r2SCAN meta-GGA predicts that the (11$\bar{2}$0) facet of rhombohedral Ir-Rh-Pt compound IrRh$_{2}$Pt in R$\bar{3}$m, no. 166 (d$_{slab}$ = 4.1 Å) has a surface formation energy of 2.63 J m-2.
PET-OMAD-S (machine-learned potential) predicts that the (010) surface of Y6P5As in C2/m (6.0 Å film) has a surface formation energy of 1.71 J m-2.